First-principles data

crystal & symmetry & system & method & remark & result \\
\hline
a-InGaZnO4 (low density, 5.24 g/cc) & - & Zn atom (neighbours O at 1.84, 1.86 and 1.87 Å; nearest metal Ga at 3.04 Å; 2.29 Å from the defect) at an O vacancy (charge +2; the missing O was bonded to 1 In and 3 Zn; nearest metals In at 2.2 Å, Zn at 2.3 Å, Zn at 2.4 Å, Zn at 2.5 Å and Ga at 3.6 Å) & LAK ΔSCF on r2SCAN geometries & not checked against measurements; a learned potential made the glass; includes a lasting rearrangement of the glass; without the cell's charged background, about 0.2 eV higher per unit of positive charge & XPS chemical shift ΔEb of the Zn 2p level relative to its mean in the defect-free film 0.27 eV \\
diamond cubic silicon & No. 227 & substitutional C atom next to a substitutional Zn atom, charge -2, atom: Zn with 1 C at 2.17 Å and 3 Si at 2.41 to 2.42 Å, part of the defect & PBEsol ΔSCF on r2SCAN geometries & such values missed their lab check, which had only other elements; one k-point can split like atoms by about 0.3 eV & Zn 2p BE shift referenced to the zinc-on-silicon defect with charge -2 0.11 eV \\
amorphous oxide of In and Zn in the atomic ratio 1:3 & - & Zn atom (neighbours O at 1.86, 1.92 and 2.01 Å; nearest metal Zn at 2.91 Å; 2.82 Å from the defect) at interstitial H (charge +1; as a hydroxyl; nearest metals Zn at 2.3 Å, In at 2.7 Å, Zn at 2.7 Å, Zn at 2.8 Å and In at 2.8 Å) & HSE06 ΔSCF on r2SCAN geometries & not checked against measurements; a learned potential made the glass; without the cell's charged background, about 0.2 eV higher per unit of positive charge & XPS chemical shift ΔEb of the Zn 2p level relative to its mean in the defect-free film 0.14 eV \\
amorphous phase of In-Ga-Zn-O with 1:1:2 cation stoichiometry & - & Zn atom (neighbours O at 1.96, 1.98, 2.03 and 2.43 Å; H at 1.68 Å; nearest metal Ga at 2.72 Å; 1.68 Å from the defect) at interstitial H (charge -1; as H on metal; nearest metals Zn at 1.7 Å, Ga at 1.7 Å, Zn at 2.9 Å, Zn at 3.0 Å and In at 3.3 Å) & LAK ΔSCF on r2SCAN geometries & not checked against measurements; a learned potential made the glass; usually not the lowest form at this charge; includes a lasting rearrangement of the glass; without the cell's charged background, about 0.2 eV higher per unit of positive charge & XPS chemical shift ΔEb of the Zn 2p level relative to its mean in the defect-free film 0.00 eV \\